1. N_O defect in amorphous InGaZnO₄, where the host O had one 1.97 Å bond to Zn and three bonds to In of 2.06, 2.20 and 2.21 Å: HSE06 (relaxed in HSE06) (remark: a learned potential made the glass; not checked against measurements, and a related check on crystals missed; one site in one model) V_O filling energy per ½N₂ (charge 0 vacant, -1 occupied, ε_F at the CBM, negative if energy is released) 0.62 eV, V_O filling energy per ½N₂ (charge +2 vacant, -1 occupied, ε_F at the CBM, negative if energy is released) 0.10 eV
2. vitreous SiO₂, one NH3 molecule: transition-state theory on r²SCAN on r²SCAN+rVV10 geometries (remark: not checked against measurements; a learned potential made the glass; may hold only below about 10^3 Pa; uncertain by an order of magnitude or more; a real film may be far more permeable; in some cells a lower path may be missing) lg P at 25 °C (permeability P in mol/(m·s·Pa), dilute permeant, median over 5 cells) -23.9